Crystal, Method, Remark, Result
tetragonal YSi₂(103)/TbPO₄(110) contact, r2SCAN+rVV10 with HSE06 band edges, this method failed a lab check: a barrier's change between two metals on one substrate; 4f levels left out, electron barrier 3.14 eV; hole barrier 4.77 eV
YCo₅(0001)/RuAl(111) interface, r2SCAN+rVV10, -, work of separation 4.82 J/m²; shortest distance across 2.38 Å; contact potential 0.04 eV
amorphous SiO₂/predominantly crystalline HfO₂ with an oxide layer of 75% zirconium and 25% niobium, r2SCAN with HSE06's opening, a learned potential made the glass, calculated slab gap 4.557 eV
R-3m Sr2NI(0001) on F-43m GaP(111)B, r2SCAN+rVV10 with HSE06 band edges, -, valence offset (film less substrate) -1.76 eV; conduction offset (film less substrate) -1.17 eV
TiAl(101) on AlF₃(011̄2), r2SCAN+rVV10 with HSE06 band edges, -, electron barrier 2.36 eV
AlGaSb₂(001)/YSb interface, r2SCAN meta-GGA, -, interface energy 0.51 J/m²
"In₀.₉₃₇₅Ga₀.₀₆₂₅As/InAs₀.₈₁₂₅P₀.₁₈₇₅, (001) orientation, at the in-plane lattice constant of GaSb", HSE06 + SOC, -, electron barrier from the first layer into the second 0.090 eV; hole barrier from the first layer into the second 0.063 eV; calculated first layer's gap 0.241 eV; calculated second layer's gap 0.393 eV
CdS(0001)/ZrC interface, r2SCAN with HSE06 band edges, this method failed a lab check: a barrier's change between two contacts on one III–V crystal; this method failed a lab check: a barrier's change between two nitrides or other such compounds on Si or Ge, electron barrier 0.05 eV; hole barrier 2.11 eV
c-BN(110)/NiAs interface, r2SCAN meta-GGA, -, interface energy 3.66 J/m²
Ru(0001) on Zr-terminated CaZrO₃(010), r2SCAN+rVV10, this method failed a lab check: a work of adhesion's change between two substrates, work of separation 1.67 J/m²; work of adhesion (at most twice the metal's surface energy) 1.67 J/m²; contact angle 119 degrees
Al0.375Ga0.625As0.9375Sb0.0625/Hg0.1875Zn0.8125S0.5625Te0.4375 on Ge(110), HSE06 + SOC, -, hole barrier from the first layer into the second 0.349 eV; calculated first layer's gap 1.665 eV; calculated second layer's gap 1.660 eV
TiAl(101)/LiO(101̄0) contact, r2SCAN+rVV10 with HSE06 band edges, this method failed a lab check: a barrier's change between two metals on one substrate, electron barrier 2.13 eV; hole barrier 2.23 eV